Task: estimate the r2SCAN+U result for K2NpF6 in Immm.
Answer: μ<sub>0M</sub> 0.23 T

Task: estimate the r2SCAN meta-GGA result for Al1 Pd1 Zr1 in Pnma.
Answer: μ<sub>0M</sub> 0.13 T and spin polarization at the Fermi level 8 %

Q: What does r2SCAN meta-GGA give for Ba6 Ca1 Sr5 in Immm?
A: The μ<sub>0M</sub> is 0.008 T and the spin polarization at the Fermi level is 19 %.

Task: estimate the r2SCAN+U result for Cs2Ni3CoF12 in C2/m.
Answer: μ<sub>0M</sub> 0.044 T and spin polarization at the Fermi level 100 %